Calculated properties

| compound | symmetry | method | calculated VBM–CBM gap [eV] | observed |
|---|---|---|---|---|
| ThAu2AlSi | #129 | r2SCAN meta-GGA | 0.0 | - |
| Li2MgCl4 | #65 | HSE06 hybrid DFT | 7.3 | - |
| K2MgSbI | P4/nmm | r2SCAN meta-GGA | 1.7 | - |
| UPt2Si2 | #129 | r2SCAN meta-GGA | 0.0 | band gap 0 eV (CaBe2Ge2 type, a metal, no gap) |
| Na3Ba2AgTe4 | #164 | r2SCAN+rVV10 | 2.2 | - |
| Ca2Al2SiO7 | Cc | r2SCAN meta-GGA | 4.5 | Ca2Al2SiO7 (tetragonal, P-421m): optical gap 5.74 eV (powder, host absorption edge, undoped, diffuse reflectance) |
| MgGa2I8 | #12 | r2SCAN+rVV10 | 2.1 | - |
| SiTeS | #14 | DD-r2SCANH with spin-orbit coupling | 2.7 | - |
| TlCdF3 | P4/nmm | r2SCAN+rVV10 | 3.1 | - |
| RhGaAl | F-43m | r2SCAN meta-GGA | 0.0 | - |
| ZnBeTe2 | #122 | DD-r2SCANH with spin-orbit coupling | 2.8 | - |
| Ac4Ga2PN5 | #15 | HSE06 hybrid DFT | 1.8 | - |
| CuMgTeI | #113 | HSE06 hybrid DFT | 2.7 | - |
| MgZr7TaAl2Pb4N4 | #6 | r2SCAN meta-GGA | 0.0 | - |
| Ba2IrO5 | #62 | HSE06 hybrid DFT | 2.0 | - |
| Sn(SO4)2 | #14 | HSE06 hybrid DFT | 4.6 | - |
| Zn15Hf16OsO48 | #146 | HSE06 hybrid DFT | 3.0 | - |
| Sc3S4 | #139 | r2SCAN meta-GGA | 0.0 | - |
| RbY2ThO2N2 | #166 | r2SCAN+rVV10 | 0.0 | - |
| Ba3SrC6 | #2 | HSE06 hybrid DFT | 1.0 | - |
| ZnIn16Al14SiP32 | #1 | HSE06 hybrid DFT | 2.2 | - |
| BaSb2Te4 | #186 | HSE06 hybrid DFT | 0.8 | - |
| CaNi2O4 | Pbcm | HSE06 hybrid DFT | 2.3 | - |
| LiGeO2F | #12 | G0W0 with spin-orbit coupling | 7.4 | - |
| MgSn3O7 | #9 | HSEsol | 3.1 | - |
| ZnInGaON2 | #9 | G0W0 with spin-orbit coupling | 2.0 | - |
| CdZnTe2 | #122 | HSE06 hybrid DFT | 1.8 | - |
| Zr2N2Se | P-3m1 | HSE06 hybrid DFT | 1.1 | - |
| BiNbO4 | #13 | HSE06 hybrid DFT | 3.3 | BiNbO4 (phase not stated): band gap 2.6 eV |
| ScHf3N4 | #221 | r2SCAN meta-GGA | 0.0 | - |
| Hf29TiO32N18 | #8 | r2SCAN meta-GGA | 0.5 | - |
| B1 BaTe | - | PBE0 | 3.0 | - |